Zn2SnO4 (P4122), Ir on Sn's site by r2SCAN => net atomic charge of Ir from Bader analysis, defect charge state +2 2.17 e, net atomic charge of Ir from Bader analysis, defect charge state +1 1.99 e, net atomic charge of Ir from Bader analysis, defect charge state 0 1.73 e, net atomic charge of Ir from Bader analysis, defect charge state -1 1.38 e
zinc-blende ZnS, substitutional iridium on the zinc site by r2SCAN (remark: this charge state isn't settled) => net atomic charge of Ir from Bader analysis, defect charge state +1 0.55 e
zinc-blende ZnSe (#216), substitutional iridium on the zinc site by r2SCAN => net atomic charge of Ir from Bader analysis, defect charge state +2 0.32 e, net atomic charge of Ir from Bader analysis, defect charge state 0 0.25 e, net atomic charge of Ir from Bader analysis, defect charge state -1 0.01 e